DFT results

monoclinic HfO2 (P21/c), Al on Hf's site next to Ta on Hf's site, charge +1, spin 1/2, about C1 symmetry, nucleus: O with 3 Hf at 2.03 to 2.16 Å, 2.94 Å from the atom with the most spin by PBEsol on HSE06 geometries (remark: a lower, rearranged state exists) → isotropic ¹⁷O HFCC -2.24 MHz, ¹⁷O anisotropic hfi parameter (A∥ − a)/2 -6.18 MHz, ¹⁷O C_Q -0.90 MHz, net spin within the atom's Voronoi cell 0.038 electrons
rutile TiO2 (P42/mnm), point defect Tc_{Ti}, charge -2, spin 3/2, about Cs symmetry, nucleus: O with 3 Ti at 1.87 to 2.03 Å, 4.58 Å from the atom with the most spin by HSE06 (remark: this charge is never the stable one) → isotropic ¹⁷O HFCC 2.10 MHz, ¹⁷O anisotropic hfi parameter (A∥ − a)/2 -1.00 MHz, net spin within the atom's Voronoi cell 0.015 electrons, s-projected spin magnetization within the atom's PAW sphere -0.001 electrons, local p-channel spin population (PAW-sphere projection) -0.008 electrons
monoclinic ZrO2 (P21/c), Nb on Zr's site next to Sr on Zr's site, charge 0, spin 1/2, about C1 symmetry, nucleus: O with 2 Zr at 2.04 to 2.10 Å, 1 O at 2.09 Å and 1 Sr at 2.38 Å, with the most spin by PBEsol on HSE06 geometries (remark: this charge is never the stable one) → isotropic ¹⁷O HFCC -37.6 MHz, ¹⁷O anisotropic hfi parameter (A∥ − a)/2 -73.9 MHz, ¹⁷O C_Q -6.97 MHz, net spin within the atom's Voronoi cell 0.470 electrons
rutile SnO₂ (P4₂/mnm, #136), rhenium dopant on a tin site, charge +2, spin 1/2, about D2h symmetry, nucleus: O with 1 Re at 1.90 Å and 2 Sn at 2.21 Å, 1.9 Å from the atom with the most spin, mean of 2 alike by PBEsol on HSE06 geometries → isotropic ¹⁷O HFCC 0.08 MHz, ¹⁷O anisotropic hfi parameter (A∥ − a)/2 1.48 MHz, ¹⁷O C_Q 2.86 MHz, net spin within the atom's Voronoi cell -0.008 electrons
α-quartz GeO2, point defect S_{O}, charge +1, spin 1/2, about C1 symmetry, nucleus: O with 2 Ge at 1.72 to 1.77 Å, 3.09 Å from the atom with the most spin by r2SCAN on HSE06 geometries (remark: a lower, rearranged state exists; in a test radical the isotropic part was over 25% off the all-electron value) → isotropic ¹⁷O HFCC -0.01 MHz, ¹⁷O anisotropic hfi parameter (A∥ − a)/2 -3.10 MHz
MgO (Fm-3m), Pb on Mg's site, charge +1, spin 1/2, about Oh symmetry, nucleus: O with 5 Mg at 2.02 to 2.16 Å and 1 Pb at 2.24 Å, 2.24 Å from the atom with the most spin, mean of 6 alike by HSE06 → isotropic ¹⁷O HFCC -76.5 MHz, ¹⁷O anisotropic hfi parameter (A∥ − a)/2 -18.5 MHz, ¹⁷O C_Q -1.68 MHz, η_Q 0.00, net spin within the atom's Voronoi cell 0.108 electrons, s-projected spin magnetization within the atom's PAW sphere 0.009 electrons
GaN, O_{N}-Fe_{Ga} pair, charge 0, spin 2, about Cs symmetry, nucleus: O with 3 Ga at 1.96 to 1.98 Å and 1 Fe at 2.20 Å, part of the defect, 2.2 Å from the atom with the most spin by r2SCAN on HSE06 geometries (remark: in a test radical the isotropic part was over 25% off the all-electron value) → isotropic ¹⁷O HFCC -9.74 MHz, ¹⁷O anisotropic hfi parameter (A∥ − a)/2 -1.62 MHz
α-quartz SiO2 (P3221), C on O's site next to interstitial K, charge 0, spin 1/2, about C1 symmetry, nucleus: O with 2 Si at 1.61 to 1.62 Å, 2.78 Å from the atom with the most spin by DD-PBE0 on HSE06 geometries → isotropic ¹⁷O HFCC -4.98 MHz, ¹⁷O anisotropic hfi parameter (A∥ − a)/2 -4.74 MHz, ¹⁷O C_Q -5.30 MHz, net spin within the atom's Voronoi cell 0.026 electrons
ordered Hf0.5Zr0.5O2 (Pc), W_{Hf}-N_{O} pair, polar orthorhombic phase, Hf and Zr in alternate (001) planes, charge 0, spin 1/2, on the O site with 2 Hf and 1 Zr at a mean 2.11 Å, about C1 symmetry, nucleus: O with 1 W at 1.99 Å and 2 Zr at 2.06 to 2.20 Å, 1.99 Å from the atom with the most spin by PBEsol on HSE06 geometries → isotropic ¹⁷O HFCC 1.52 MHz, ¹⁷O anisotropic hfi parameter (A∥ − a)/2 -5.44 MHz, ¹⁷O C_Q -3.01 MHz, net spin within the atom's Voronoi cell 0.055 electrons
alpha-Al2O3, Bi on Al's site, charge +1, spin 1/2, about C3 symmetry, nucleus: O with 3 Al at 1.84 to 1.98 Å and 1 Bi at 2.08 Å, 2.08 Å from the atom with the most spin, mean of 3 alike by PBEsol on HSE06 geometries → isotropic ¹⁷O HFCC -54.9 MHz, ¹⁷O anisotropic hfi parameter (A∥ − a)/2 -28.8 MHz, net spin within the atom's Voronoi cell 0.165 electrons
ZnO, N_{O}-Ag_{Zn} pair, charge 0, spin 1, about C1 symmetry, nucleus: O with 3 Zn at 1.95 to 1.96 Å and 1 Ag at 2.15 Å, 3.57 Å from the atom with the most spin by DD-PBE0 on HSE06 geometries (remark: the ground state is unsure) → isotropic ¹⁷O HFCC -10.7 MHz, ¹⁷O anisotropic hfi parameter (A∥ − a)/2 -8.00 MHz, ¹⁷O C_Q -0.96 MHz, net spin within the atom's Voronoi cell 0.115 electrons
InGaZnO4 (P2/m), V_{O}-V_{O} pair, Ga and Zn ordered in rows, charge +1, spin 1/2, on the O site with 3 In and 1 Zn at a mean 2.12 Å and the O site with 3 In and 1 Zn at a mean 2.12 Å, about C2h symmetry, nucleus: O with 1 Ga at 1.94 Å and 3 In at 2.19 to 2.24 Å, 2.19 Å from the atom with the most spin, mean of 4 alike by r2SCAN on HSE06 geometries (remark: this charge is never the stable one; in a test radical the isotropic part was over 25% off the all-electron value) → isotropic ¹⁷O HFCC -21.4 MHz, ¹⁷O anisotropic hfi parameter (A∥ − a)/2 -2.57 MHz